{"formula": "zirconium nitride Zr₄N₃", "sg": "I4/mmm", "case": "(1 0 0) surface, d_slab = 6.8 Å", "xc": "r2SCAN meta-GGA", "electronic DOS in a window of about ±0.2 eV centered on the Fermi energy [states/eV per atom]": 0.476}